First-principles data

compound  space group  case  method  remark  electron affinity (EA) [eV]
orthorhombic CaCoTe2O8(111) surface  No. 65  outermost layer a half-occupied layer of CoO2, subsurface O, from the bulk band edges  r2SCAN+U  -  5.18
trigonal CaAs2O6(10-10) surface  No. 162  outermost layer a half-occupied layer of CaO2, subsurface As, from the bulk band edges  DFT (r2SCAN)  -  2.79
huntite-type samarium ferroborate(11-23) surface  -  outermost layer O, subsurface 2 O and B, from the bulk band edges  r2SCAN+U  4f levels left out  4.25
orthorhombic MgB2C2(111) surface  No. 64  outermost layer B, subsurface C, B, C and BC, from the bulk band edges  DFT (r2SCAN)  -  3.38
SrC2-II  C2/c  (111) surface, ending in C over Sr, from the bulk band edges  hybrid DFT (HSE06)  -  2.67
monoclinic CaBiO3(001) surface  No. 14  outermost layer O, subsurface O and 2 Bi, from the bulk band edges  hybrid DFT (HSE06)  -  3.57
tetragonal BaSr3Ti4O12(101) surface  No. 123  outermost layer a half-occupied layer of SrO, subsurface TiO2, SrO, TiO2 and BaO, from the bulk band edges  hybrid DFT (HSE06)  -  2.43
GaAlO3  Pna21  (010) surface, ending in half a plane of O over half a plane of O, Al, Ga2AlO3, O, O, Ga2AlO3, Al and 2 O, from the bulk band edges  hybrid DFT (HSE06)  -  3.64
MgCdSi2P4  I-4  (101) surface, ending in half a plane of P over Mg, from the bulk band edges  DFT (r2SCAN)  -  3.40
monoclinic MgGa2S4 (magnesium thiogallate)  No. 15  (010) slab, outermost layer MgGa2S4, subsurface 2 S, from the bulk band edges  hybrid DFT (HSE06)  -  3.37
monoclinic LaP5 (lanthanum pentaphosphide)  No. 11  (001) slab, outermost layer La, subsurface P, from the bulk band edges  DFT (r2SCAN)  -  3.20
cubic Zn2Ge3O8(110) surface  No. 212  outermost layer a half-occupied layer of Ge2O4, subsurface 2 O, from the bulk band edges  DFT (r2SCAN)  -  5.00
triclinic C10H15CaNO9P2(001) surface  No. 2  outermost layer H, subsurface O, from the bulk band edges  hybrid DFT (HSE06)  -  2.84
orthorhombic copper cadmium germanium sulfide(010) surface  -  outermost layer 2 S, subsurface 2 Cu, from the bulk band edges  DFT (r2SCAN)  -  4.38
monoclinic Ba2SiTe2S2(001) surface  No. 11  outermost layer Ba, subsurface Te, from the bulk band edges  hybrid DFT (HSE06)  -  1.76
Ca3CrN3  Cmcm  (001) surface, ending in Ca3CrN3 over Ca3CrN3, from the bulk band edges  hybrid DFT (HSE06)  -  2.29
tetragonal BaDy2PdO5(001) surface  No. 127  outermost layer a half-occupied layer of O, subsurface Dy2O, from the bulk band edges  DFT (r2SCAN)  4f levels left out  3.71
spinel tricobalt tetrasulfide(311) surface  -  outermost layer 2 S (out of 3 S), subsurface S, from the bulk band edges  DFT (r2SCAN)  -  5.13
hexagonal AgCuGa2O4(10-10) surface  No. 187  outermost layer CuO2, subsurface 2 Ga, from the bulk band edges  DFT (r2SCAN)  -  4.54
orthorhombic TaMoO4(111) surface  No. 65  outermost layer 2 O, subsurface TaMo, from the bulk band edges  r2SCAN+U  -  4.07
trigonal W2MoSe6(0001) surface  No. 156  outermost layer Se, subsurface Mo, Se and Se, from the bulk band edges  hybrid DFT (HSE06)  -  3.81
trigonal SrPdWO6(0001) surface  No. 149  outermost layer a half-occupied layer of Sr, subsurface 3 O, from the bulk band edges  DFT (r2SCAN)  -  2.37
triclinic Rb2Pb4O7(01-1) surface  No. 2  outermost layer 2 Rb, subsurface O, from the bulk band edges  DFT (r2SCAN)  -  2.45
monoclinic CaGa4O7(111) surface  No. 15  outermost layer Ca, subsurface Ga, from the bulk band edges  DFT (r2SCAN)  -  3.67